DFT results

1. Na$_2$NI (space group P$\bar{6}$m2, #187): LDA formation energy -0.88 eV per atom
2. titanium(III) nitride, sheared by +1.8% between the [110] and [001] axes: MEAM (force field) (remark: without LO-TO splitting) highest zone-center phonon 477 cm⁻¹